Calculated properties

At the r²SCAN level, a Ca dopant on a Zr site in ZrN (space group Fm-3m) (rich limits from the elemental reference phases or the onset of spontaneous vacancy formation, neglecting secondary compound phases) (remark: not checked against measurements) shows a Ca impurity formation energy in the Zr-rich limit, referenced to bulk Ca of 0.31 eV and a Ca impurity formation energy in the N-rich limit, referenced to bulk Ca of -1.91 eV.